Computed values

Task: estimate the SCAN result for P<sub>N</sub> in HfMoCN in P3m1 (substitution level 1/9) (remark: doubtful: it includes the strain energy of another functional's geometry).
Answer: substitutional energy 2.46 eV

Task: estimate the r2SCAN+D3(BJ)-ATM result for a barium-on-thorium substitution in ThOs2B2 in Fddd (1 in 6) (remark: doubtful: it includes the strain energy of another functional's geometry).
Answer: substitutional energy 1.98 eV